First-principles data

PBEsol run on the Si adatom on Si-terminated W5Si3-type W5Si3(100), ideal cut, lowest-energy termination (remark: the same calculation in r2SCAN missed its lab check on pure metals' adatoms; a lower path may exist) finished: barrier height for migration crosswise to [001] = 1.08 eV, activation energy for diffusion perpendicular to [001] (formation + migration), stoichiometric crystal at 300 °C = 1.64 eV
r²SCAN run on silicon-I, interstitial platinum (Pt_i) diffusion, path: the lowest for long-range travel, charge 0 (remark: an unconfirmed saddle) finished: migration energy = 0.29 eV
PBEsol on r2SCAN geometries run on titanium diboride (P6/mmm), interstitial nickel (Ni_i) diffusion (remark: not checked against measurements) finished: migration energy in the (001) plane = 0.34 eV, upper-bound activation energy for migration in three dimensions = 1.40 eV
r²SCAN run on copper dialuminide (I4/mcm), vacancy-mediated migration of magnesium, substituting for Al, as a complex with a vacant Al site (remark: not checked against measurements; an upper bound; activation energies built on it missed their lab check) finished: migration energy in the (110) plane = 1.06 eV, upper-bound activation energy for migration in three dimensions = 1.47 eV, highest transition-state energy among the impurity hops, referenced to the ground-state impurity–vacancy complex = 0.78 eV
optB86b-vdW on r2SCAN geometries run on tungsten carbide (P-6m2), interstitial nickel (Ni_i) diffusion (remark: not checked against measurements) finished: migration energy in the (001) plane = 3.70 eV, upper-bound activation energy for migration in three dimensions = 5.40 eV, dissolution energy of Ni at the rate-limiting saddle point (reference: bulk nickel) = 9.14 eV
HSE06 run on alpha-alumina (R-3c), interstitial hydrogen (H_i) diffusion, path: the lowest for long-range travel, charge -1 (remark: not checked against measurements) finished: migration energy = 1.41 eV, ΔV_m (> 0 if the migration barrier rises under compression) = 2.3 Å^3, slope of migration energy vs. tensile biaxial strain in the (001) plane = 13 meV/%, lowest (signed) strain coefficient of the migration energy among orientations, under uniaxial tension along [100] = -112 meV/%, highest change in migration barrier per unit tensile strain over all orientations, uniaxial stress along [100] = 63 meV/%
r²SCAN run on TiN (Fm-3m), Ag migration by the vacancy mechanism, on N's site, paired with a vacancy of N (remark: not checked against measurements; activation energies built on it missed their lab check) finished: migration barrier in all three dimensions = 3.58 eV, highest transition-state energy among the impurity hops, referenced to the ground-state impurity–vacancy complex = 1.90 eV
PBEsol run on single aluminum adatom on the aluminum-terminated (100) face of CsCl-structured OsAl, non-reconstructed surface, lowest-γ termination (remark: the same calculation in r2SCAN missed its lab check on pure metals' adatoms) finished: migration energy = 0.47 eV, Arrhenius activation energy for diffusion (formation + migration), stoichiometric material at 300 °C = 1.88 eV
PBEsol on r2SCAN geometries run on zirconium (P6_3/mmc), vacancy-mediated migration of tantalum, substituting for Zr, as a complex with a vacant Zr site (remark: not checked against measurements) finished: migration energy in the (001) plane = 0.83 eV, upper-bound activation energy for migration in three dimensions = 1.06 eV, highest transition-state energy among the impurity hops, referenced to the ground-state impurity–vacancy complex = 0.83 eV, solute–vacancy binding energy (positive = attractive) = 0.06 eV
RPBE run on AlZr (Cmcm), Al_i defect (remark: the same calculation in r2SCAN missed its lab check on diffusion in compounds) finished: migration energy along a = 0.43 eV, diffusion activation energy Q along the a axis, defect formation plus migration, stoichiometric composition at 300 °C = 2.94 eV, b-axis migration barrier = 1.51 eV, activation energy for diffusion along b (formation + migration), stoichiometric crystal at 300 °C = 4.03 eV, c-axis migration barrier = 1.24 eV, Q∥c (formation plus migration), stoichiometric crystal at 300 °C = 3.76 eV
r²SCAN run on alpha-Ti (P63/mmc), Cu migration by the vacancy mechanism, path: the lowest for long-range travel within one plane, on Ti's site, paired with a vacancy of Ti finished: migration energy = 0.99 eV
PBEsol run on bixbyite indium oxide (Ia-3), diffusion of indium-site zinc via indium vacancies, path: the lowest for long-range travel, charge -4 (remark: the pair may not be bound; not checked against measurements) finished: migration energy = 1.86 eV
r²SCAN run on ruthenium monosilicide (Pm-3m), Si_i defect (remark: this method missed its lab check on diffusion in compounds; a lower path may exist) finished: migration energy = 0.28 eV, E_a of diffusion including the defect formation energy, stoichiometric compound at 300 °C = 6.56 eV
RPBE on r2SCAN geometries run on MoN (Pnma), Co migration by the interstitial mechanism, axes b < c < a (remark: not checked against measurements; the perfect host can distort, which makes this less sure) finished: E_m along [010] = 2.86 eV, migration barrier in all three dimensions = 3.22 eV, dissolution energy of Co at the rate-limiting saddle point (reference: bulk cobalt) = 6.55 eV
HSE06 on r2SCAN geometries run on tantalum carbide (Fm-3m), interstitial cobalt (Co_i) diffusion (remark: not checked against measurements; a hybrid on so coarse a k-mesh is unreliable in a metal) finished: migration barrier in all three dimensions = 2.59 eV
RPBE run on diffusion of the Si self-interstitial along the coincidence interface of B20 CoSi(001) with Ti-terminated TiN(111), domain-matched at 6:15 surface unit cells, 0° twist, TiN carrying strains of 1.5% and -2.4% (remark: the same calculation in r2SCAN missed its lab check; an idealized interface; not relaxed in its magnetic state; the interface was relaxed in a higher electronic state) finished: E_m along [100] = 1.64 eV, E_m along [010] = 1.64 eV
PBEsol run on ferroelectric orthorhombic hafnium oxide, interstitial nickel (Ni_i) diffusion, path: the lowest for long-range travel along one line, charge +2 (remark: not checked against measurements) finished: migration energy = 2.12 eV, ΔV_m (> 0 if the migration barrier rises under compression) = 2.2 Å^3
PBEsol run on Ti adatom on Al-terminated Cmmm Al2Ti(110), minimum-energy unreconstructed termination, axis convention a < b (remark: the same calculation in r2SCAN missed its lab check on pure metals' adatoms; its lowest form is Ti on Al's site plus Al adatom; a lower path may exist; may not be converged with the cell's size; uses lower magnetic states in which it wasn't relaxed; this ideal face wouldn't be stable in equilibrium) finished: barrier height for migration crosswise to [001] = 1.79 eV, activation energy for diffusion perpendicular to [001] (formation + migration), stoichiometric crystal at 300 °C = 2.55 eV, saddle-point energy for hopping across [001], referenced to the unreconstructed defect = 1.55 eV
r²SCAN run on zinc-blende InP (F-43m), Na migration by the interstitial mechanism, path: the lowest for long-range travel, charge +1 finished: migration energy = 0.90 eV
RPBE on r2SCAN geometries run on HfN (Fm-3m), W migration by the vacancy mechanism, on Hf's site, paired with a vacancy of Hf (remark: not checked against measurements; activation energies built on it missed their lab check) finished: migration barrier in all three dimensions = 3.98 eV, highest transition-state energy among the impurity hops, referenced to the ground-state impurity–vacancy complex = 3.98 eV
r²SCAN run on 3C-silicon carbide, interstitial platinum (Pt_i) diffusion, path: the lowest for long-range travel, charge 0 (remark: not checked against measurements) finished: migration energy = 2.20 eV, ΔV_m (> 0 if the migration barrier rises under compression) = 0.8 Å^3, lowest slope of migration energy vs. tensile biaxial strain in the (001) plane among hop orientations = -78 meV/%, rate of change of the diffusion barrier with equibiaxial tensile strain in the (001) plane, highest value over orientations = 17 meV/%, lowest (signed) strain coefficient of the migration energy among orientations, under uniaxial tension along [110] = -186 meV/%, highest change in migration barrier per unit tensile strain over all orientations, uniaxial stress along [110] = 104 meV/%
PBEsol on r2SCAN geometries run on Ti2CN (I4_1/amd), vacancy-mediated migration of cobalt, ordered alloy, substitutional on the Ti site, paired with a Ti vacancy (remark: not checked against measurements; activation energies built on it missed their lab check) finished: migration barrier in all three dimensions = 3.76 eV, highest transition-state energy among the impurity hops, referenced to the ground-state impurity–vacancy complex = 2.13 eV
RPBE run on Al2Ca (Fd-3m), Ca vacancy (remark: the same calculation in r2SCAN missed its lab check on diffusion in compounds) finished: migration energy = 0.59 eV, E_a of diffusion including the defect formation energy, stoichiometric compound at 300 °C = 1.93 eV
r²SCAN run on β-Ga2O3 (C2/m), C migration by the interstitial mechanism, path: the lowest for long-range travel along one line, charge 0 (remark: not checked against measurements) finished: migration energy = 1.83 eV, ΔV_m (> 0 if the migration barrier rises under compression) = 2.3 Å^3, slope of migration energy vs. tensile biaxial strain in the (001) plane = 4 meV/%, change in migration barrier per unit tensile strain, uniaxial stress along [100] = 61 meV/%